DFT results

Q: What does r²SCAN on HSE06 geometries give for a defect pair of a substitutional Ag impurity at the Zn site and a H interstitial (Ag_Zn–H_i) in ZnO (charge +1, spin 1/2, about Cs symmetry, nucleus: Zn with 4 O at 1.96 to 2.01 Å, 3.76 Å from the atom with the most spin) (remark: sensitive to the k-mesh)?
A: The ⁶⁷Zn quadrupolar coupling constant C_Q is 6.60 MHz and the Voronoi atomic spin population ρ is 0.011 electrons.